Calculated properties

- bare (110) face of tungsten, inhibitor layer of (tert-butyl)(dimethylamino)dimethylsilane (bound by SiMe2(tBu)(NMe2) → SiC8H20N* + ½ H2), 1.48 nm² surface unit cell: rev-vdW-DF2//r²SCAN+rVV10 (remark: r2SCAN+rVV10 missed its lab check on layers' densities and losses; its electronic state is in doubt) full-layer coverage, until sites run out or further molecules gain over 0.9 eV less than the first 2.0 molecules per nm²